Rb5UO6 (space group C2/m) was studied in DFT (r2SCAN), where its ⟨q_Bader⟩(Rb) equals 0.83 e, its ⟨q_Bader⟩(U) equals 2.91 e and its ⟨q_Bader⟩(O) equals -1.18 e. Bi3Cu2Sb3O14 (space group R-3m, no. 166) was studied in DFT (r2SCAN), where its volume dependence of the magnetic moment, ∂ln m/∂ln V equals 0.01 and its hydrostatic bulk modulus equals 171 GPa. RhAl2 (space group Fd-3m, no. 227) was studied in DFT (r2SCAN), where its avg. Bader vol. (Rh) equals 29.8 Å^3 and its avg. Bader vol. (Al) equals 7.4 Å^3. Gd2Hf2O7 (space group Fd-3m) was studied in hybrid DFT (HSE06), where its computed Eg equals 5.00 eV. Within DFT (r2SCAN), HfZrV2As2 (space group I4mm, no. 107) is found to have a magnitude of CQ(Zr) of 24.4 MHz, a Zr NQR frequency ν_NQR (highest line) of 7.33 MHz, a principal EFG component Vzz at the V site of -2.89 ×10²¹ V/m², an asymmetry parameter of the electric field gradient at V of 0.24, a magnitude of CQ(V) of 3.63 MHz and a V NQR frequency ν_NQR (highest line) of 0.774 MHz. Within DFT (r2SCAN), AgMgF3 (space group R-3) is found to have a DOS effective mass md* of the conduction band of 0.58 m₀, an effective DOS Nc (T = 300 K) of 1.1e+19 cm^-3, an effective mass (holes) of 6.8 m₀, a mdh* of 18 m₀, a valence band effective density of states Nv at 300 K of 2e+21 cm^-3 and a valence-band separation Ev1 − Ev2 of 0.00 eV. C32H22O2 (space group P-1) was studied in r2SCAN+rVV10, where its conduction-band effective mass equals 2.20 m₀. Within r2SCAN+rVV10, Cs2CuCdBr5 (space group Cmc2_1, no. 36) is found to have a ⟨q_Bader⟩(Cs) of 0.84 e, a ⟨q_Bader⟩(Cu) of 0.52 e, a ⟨q_Bader⟩(Cd) of 1.09 e and a ⟨q_Bader⟩(Br) of -0.66 e.